Computed values

Within DFT-r2SCAN, Ga4S3Te3 (Immm) is found to have a longest S–X distance (X = first-shell neighbor) of 2.794 Å.